Simulation summary

Compound & Space group & Case & Method & Result & experimental value \\
\hline
BaGe2P2 & P42mc, #105 & - & r2SCAN+rVV10 & crystallographic density D_x 4.63 g/cm³; E_compound − E_competing phases -21 meV/atom; cohesive energy of the solid 4.13 eV per atom & density 4.6 g/cm³ (single crystal, measured density) \\
tetragonal Mo5Si3 & I4/mcm & - & DFT (r2SCAN) & crystallographic density D_x 8.23 g/cm³; E_compound − E_competing phases -28 meV/atom; cohesive energy of the solid 5.67 eV per atom; D(E_F) 0.50 per eV per atom & density 8.24 g/cm³ (tetragonal) \\
TlNbO2F2 & Cm, #8 & - & r2SCAN+rVV10 & volume per atom 15.9 Å³ per atom & - \\
InWO4 & Pnma, #62 & - & DFT (r2SCAN) & volume per atom 16.7 Å³ per atom & - \\
PtTiO4 & I41md & - & r2SCAN, quasi-harmonic to first order & r²SCAN orientation-averaged coefficient of linear thermal expansion at 300 K 3.9 ×10⁻⁶ K⁻¹; mean α_L (r²SCAN, 300–1000 K) 5.2 ×10⁻⁶ K⁻¹; thermodynamic Gruneisen parameter γ_th at T = 300 K from the r2SCAN meta-GGA 0.99; r2SCAN thermal pressure coefficient at 300 K 2.77 MPa/K & - \\
La3MgSb5 & P63/mcm, #193 & - & DFT (r2SCAN) & rigidity modulus 20 GPa; modulus of elasticity 53 GPa & - \\
(ClF2)(PF6) & C2/c & (100) surface & r2SCAN+rVV10 & ionization energy 9.59 eV & - \\
ordered lithium ferrite (LiFe5O8) & - & - & r2SCAN with the gap of HSE06, with independent particles & thin-film extinction coefficient (k) at λ = 193 nm 1.49; thin-film refractive index (n) at λ = 193 nm 1.88 & - \\